Calculated properties

crystal  space group  system  functional  remark  result
antipolar orthorhombic (Pbca) ZrO2 doped with 25 cat.% Ti  -  fully relaxed, single Zr24Ti8O64 SQS  r2SCAN  not checked against measurements  energy relative to the polar orthorhombic Pca2_1 phase 17.1 meV per formula unit
4H-SiC  -  arsenic at an interstitial site  DD-RSH-CAM  a lower state may be missing; the guest may have taken a host atom's site; this method missed its lab check  (2+/+) thermodynamic transition level above the valence band edge 1.53 eV; (2+/+) thermodynamic transition level below the conduction band edge 1.81 eV; (+/0) thermodynamic transition level above the valence band edge 1.97 eV; (+/0) thermodynamic transition level below the conduction band edge 1.37 eV; (0/-) thermodynamic transition level above the valence band edge 2.86 eV; (0/-) thermodynamic transition level below the conduction band edge 0.48 eV
MFM capacitor at 0 V (ferroelectric: tetragonal P4mm PbTiO3 (001), both electrodes: Pt (001))  -  17 cation planes thick, ending in TiO2, fcc Pt strained to fit the film, abrupt single-domain model  PBEsol with a finer k-mesh on r2SCAN+rVV10 geometries  the same calculation in HSE06 missed its lab check; a band edge may be pinned at the Fermi level  E_C − E_F at the interface that the polarisation points away from 0.66 eV; Schottky barrier for electrons Φ_Bn (P toward the contact) 0.16 eV; Φ_p (P pointing away from the interface) 1.02 eV; hole barrier Φ_h at the interface with positive bound polarization charge 1.51 eV
HfZrO4  Pc  nitrogen replacing oxygen, polar orthorhombic phase, Hf and Zr in alternate (001) planes, charge +1, on the O site with 2 Hf at 2.04 to 2.13 Å and 1 Zr at 2.17 Å, atom: N with 1 O at 1.54 Å, 2 Hf at 2.15 to 2.20 Å and 2 Zr at 2.29 to 2.91 Å, part of the defect  r2SCAN ΔSCF  such values missed their lab check  N 1s binding energy minus that of nitrogen substituting for oxygen in charge state -1 2.69 eV; initial-state term of ΔE_B(N 1s) (reference: N on the O site, defect charge -1) 2.41 eV; final-state relaxation contribution to the N 1s BE shift (reference: N on the O sublattice at charge -1) 0.28 eV
TiO2 (amorphous)  -  one H2O molecule, at one cell's limiting aperture, a ring window of 5 Ti and 5 O atoms, centered 1.4 Å from the closest atom of the undeformed glass, nearest contact H–O 1.41 Å  transition-state theory on r2SCAN+rVV10  not checked against measurements; a learned potential made the glass; bonds of the glass change; may hold only below about 10^1 Pa; for the intact gas, which may also react with the glass; uncertain by an order of magnitude or more; a real film may be far more permeable  decimal logarithm of the permeability P (mol m⁻¹ s⁻¹ Pa⁻¹) of that simulation cell in the dilute-gas limit at 25 °C -30.3
bare InP(110)  -  F atom (bonded to P of the surface) of reacted F2 (split into F (on P) and F (on In)), coverage 0.68 per nm²  HSE06 ΔSCF on r2SCAN+rVV10 geometries  not checked against measurements; other products may be lower  F 1s CLS vs. F-bonded F in gas-phase F2 -6.03 eV
β-Si3N4  P63/m  Mg on Si's site next to a vacancy of N, charge -1, Cs symmetry, local vibrational mode: the 2nd highest of 2, mostly of atoms other than the defect's Mg  RPBE at r2SCAN's lattice  may lie within the host's longitudinal optical band  vibrational frequency in the harmonic approximation 1172 cm-1
decomposition of surface-bound C2H2 to surface-bound CHC and hydrogen adatom on Mo(111)  -  -  RPBE//rev-vdW-DF2  not checked against measurements  reaction energy at infinite separation of the adsorbed species -0.34 eV
uncovered (110) face of tungsten  -  C atom (bonded to H and 2 C, and to 2 W of the surface; C-C 1.46 to 1.47 Å, C-surface W 2.43 to 2.45 Å; one of 2 alike) of intact adsorbed PhSH, at a coverage of 0.88/nm²  r2SCAN ΔSCF on r2SCAN+rVV10 geometries  its lab check passed, but had no case like this; at best metastable, as a reacted form is lower  carbon 1s electron binding energy below the Fermi level after calibration against a single experimental peak 284.72 eV
perovskite (SrTiO3)_4 containing 1 Ti-site In and 1 O-site F  -  relaxed to zero stress, lowest-energy configuration sampled, SG P1  r2SCAN+rVV10  not checked against measurements  calculated VBM–CBM gap 2.52 eV
surface reaction Pt(CH3)2_ads → Pt(CH3)_ads + CH3_ads over Pt(111)  -  -  harmonic transition-state theory on rev-vdW-DF2  this method missed its lab check on barriers; no saddle, as the path falls straight to the products  lg(k_fwd/s⁻¹) at 200 °C 8.5; lg(k_fwd/s⁻¹) at 300 °C 9.1; lg(k_fwd/s⁻¹) at 400 °C 9.6; 300 °C reverse rate constant per site at unit coverages, log10(k/s⁻¹) 8.7
YF3(010)  -  reaction Y(OCH3)2* + F* + CH3OH(g) → Y(OCH3)3* + HF(g) at a top Y atom (originally bonded to 8 F), in-plane supercell area: 1.66 nm2  HSE06-D3(BJ)//r2SCAN+rVV10  not checked against measurements; a state may be metastable  reaction energy of the ligand's uptake 0.88 eV
amorphous In-Ga-O with In:Ga = 1:1  -  Ga atom (bonded to 4 O at 1.85 to 1.89 Å), defect-free, melt-quenched sample 3  r2SCAN  such values missed their lab check; a learned potential made the glass  ⁷¹Ga C_Q 9.9 MHz; electric-field-gradient (EFG) asymmetry η 0.67
Cl/Cu(110) with 8.4 Cl atoms nm⁻² adsorbed on the originally clean surface  -  removal of one surface atom as Cu(g), in-plane supercell area: 0.72 nm2  r2SCAN+rVV10  not checked against measurements; an upper bound  E_removal (easiest site found, any ligands from the surface) 4.26 eV
the gas-phase dissociative electron attachment e⁻ + ClNO2 → NO2 + Cl⁻  -  -  r2SCAN-D4//ωB97X-D3(BJ)  not checked against measurements  thermochemical threshold E_th(0 K) -1.99 eV
zinc blende Ga0.75Sc0.25N doped with 16.7% Lu on the cation sites  -  fully relaxed, single Ga28Sc12Lu8N48 SQS  LDA  not checked against measurements  unit-cell dimension a 4.638 Å
C-site Si near the boundary between SiO2 and polar-face 4H-SiC  -  interface 2: SiO2 on the (000-1) C-polar face of 4H-SiC, site 0.4 Å into the 4H-SiC, 4 Si neighbours  HSE06  one site in one model  total spin moment in charge state +1 1 Bohr magnetons; shortest interatomic distance from the Si atom to a bonded neighbor, Si, charge state +1 2.19 Å; IAO charge of the Si atom, charge state +1 -0.20 e; maximum on-site spin moment from Hirshfeld partitioning, on Si, charge state +1 0.24 Bohr magnetons
amorphous 1:2:1 indium-gallium-zinc oxide  -  O atom (bonded to 3 Ga; 3.76 Å from the defect) at interstitial H (charge -1; as a hydroxyl; nearest metals Zn at 2.4 Å, Ga at 2.5 Å, Zn at 2.6 Å, Ga at 2.7 Å and Zn at 2.7 Å)  HSE06 on r2SCAN geometries  such values missed their lab check; a learned potential made the glass; it may ionize in a larger cell; metals trap two of the electrons, and in HSE06 such forms are almost never as stable as charge +1  oxygen-17 quadrupolar coupling C_Q 4.90 MHz
SnO2 (P42/mnm) doped on the Sn site at an atomic ratio P/(P+Sn) of 6.25% (1.7×10²¹ cm⁻³)  -  periodically repeated neutral dopants, lattice constants fixed at the undoped r2SCAN values, no SOC  LAK on r2SCAN geometries  the same calculation in HSE06 missed its lab check  calculated dopant-induced band-gap change ΔE_g between host-derived band edges -0.511 eV
gas-phase reaction Rh(allyl)(cod) + NH3 → Rh(NH2)(cod) + propene  -  cod: 1,5-cyclooctadiene  PBE0-D3(BJ)  -  imaginary frequency of the transition state (absolute value) 1044 cm-1; r‡(N···H), breaking 1.441 Å; r‡(Rh···C), breaking 3.461 Å; C-H distance of the forming bond at the TS 1.281 Å; Rh-N distance of the forming bond at the TS 2.046 Å
an isolated pair of neutral Na and W atoms  -  lowest electronic state found, head-on collision, by centre-of-mass energy  scalar-relativistic Hartree-Fock  not checked against measurements  distance of closest approach at 300 eV 0.742 Å; distance of closest approach at 1000 eV 0.527 Å; distance of closest approach at 3000 eV 0.3622 Å
clean (0001) facet of Ru  -  reaction [C6H15O3Si]* + Hf(NEtMe)4 → NEtMe* + [C6H15O3Si]Hf(NEtMe)3* (Hf(NEtMe)4 = tetrakis(ethylmethylamido)hafnium) at a full inhibitor layer of trimethoxy(propyl)silane (bound by Si(nPr)(OMe)3 → SiC6H15O3* + ½ H2; 1.9 per nm²), 1.57 nm² periodic slab model  optB88-vdW//r2SCAN+rVV10  not checked against measurements  transition-state energy referenced to the reactants at infinite separation 1.68 eV; ΔE‡ (from the adsorbed state) 2.84 eV; energy of the adsorbed products relative to the separated reactants -0.23 eV
InGaZnO4 in a low-density amorphous state at 5.24 g/cm³  -  Zn atom (bonded to 4 O; 3.96 Å from the defect) at an O vacancy holding one H (charge -1; as H on metal; the missing O was bonded to 1 Ga and 2 Zn; nearest metals Zn at 1.6 Å, Ga at 1.7 Å, Zn at 2.1 Å, Zn at 2.8 Å and Zn at 3.7 Å)  r2SCAN  such values missed their lab check; a learned potential made the glass; it may ionize in a larger cell; metals trap two of the electrons, and in HSE06 such forms are almost never as stable as charge +1  ⁶⁷Zn quadrupolar coupling constant C_Q 21.7 MHz; electric-field-gradient (EFG) asymmetry η 0.27
free pair of neutral boron atoms  -  lowest state found, V(r)/(Z_1Z_2e²/4πε_0r)  scalar-relativistic r2SCAN  not checked against measurements  interatomic screening function at 0.6 Å separation 0.0868; interatomic screening function at 0.7 Å separation 0.0664; interatomic screening function at 0.8 Å separation 0.0491; interatomic screening function at 0.9 Å separation 0.0339; interatomic screening function at 1 Å separation 0.0202; interatomic screening function at 1.1 Å separation 0.00689